Calculated properties

formula  space group  system  functional  remark  result
monoclinic HfO2  P21/c  N on O's site next to interstitial H  DFT-r2SCAN  -  binding energy (positive if they attract) (N_O(+1) + H_i(+1) → N_O–H_i(+2)) 0.77 eV; binding energy (positive if they attract) (N_O(-1) + H_i(+1) → N_O–H_i(0)) 0.94 eV; binding energy (positive if they attract) (N_O(-1) + H_i(-1) → N_O–H_i(-2)) -0.11 eV
rhombohedral AlLaO3  -  (N_O–Si_Al) defect complex  DFT-HSE06  N_O–Si_Al(+5) may not be converged  binding energy (positive if they attract) (N_O(+4) + Si_Al(+1) → N_O–Si_Al(+5)) -0.22 eV